Calculated properties

r2SCAN+rVV10 run on (Ga, P) co-doped rutile TiO2 with 1 Ga and 1 P on Ti sites in 16 formula units, most stable ordering identified (P1), optimized at zero stress, undistorted rutile axes labeled so that a ≤ b (remark: not checked against measurements; the rutile cell can't hold a distortion that may lower it; undoped rutile TiO2 comes out much too soft; includes local shifts around the defects) finished: mean Ti polar displacement along the a axis = 0.011 Å, average polar shift of Ti in the b direction = 0.014 Å, mean polar displacement Δ_Ti along c = 0.020 Å
LDA run on perovskite PbTiO3, (110) film at 0% biaxial strain, space group P1, pseudocubic axes a ≤ b (remark: not checked against measurements) finished: mean Ti polar displacement along the a axis = 0.002 Å, average polar shift of Ti in the b direction = 0.239 Å, mean polar displacement Δ_Ti along c = 0.065 Å